We ran transition-state theory on rev-vdW-DF2//r2SCAN+rVV10 (no better than guessing on published processes) on the initial uptake of Mo(C6H6)2 after the inhibitor acetic acid (100 Pa; a full layer wherever it stays) on bare Mo(110) vs. amorphous Si3N4 (4.3 nm⁻² NH2, 4.3 nm⁻² NH) (precursor at 10 Pa) (remark: this method missed its lab check on sticking probabilities; first steps on ideal surfaces, not a film's selectivity; one patch of a glass that a learned potential made; the limits are for a further step that takes 1 s or no time; the slab has a lower form; this approach missed its lab check on selectivity; uptake on Si3N4 is rough) and found that its lower limit of log10 r_uptake(Mo(110)) − log10 r_uptake(Si3N4) at 150 °C is -13.9 and its upper bound of log_10(r_Mo(110)/r_Si3N4), r = uptake rate, at 150 °C is -3.9.